amorphous SiO2 with 4.1×10¹⁴ OH/cm², reaction Ru(tmm)(CO)3 → Ru(tmm)(CO)2* + CO (Ru(tmm)(CO)3 = tricarbonyl(trimethylenemethane)ruthenium) at a full inhibitor layer of (dimethylamino)trimethylsilane (bound by SiMe3(NMe2) + H* → SiC3H9* + C2H7N; 2.8 per nm²), less one molecule per cell,, simulation cell cross-section 1.45 nm²
functional: HSE06-D3(BJ)//r2SCAN+rVV10
remark: not checked against measurements; one patch of a glass that a learned potential made; the slab has a lower form
energy of the transition state with respect to the separated reactants: 1.27 eV
activation barrier relative to the adsorbed state: 1.91 eV
transition-state destabilization by the inhibitor (positive if raised), inhibited minus uninhibited surface at their respective best sites: 0.32 eV
ΔEr for forming the adsorbed products from the non-interacting reactants: 0.79 eV
ΔE_rxn (separated reactants → separated products): 1.03 eV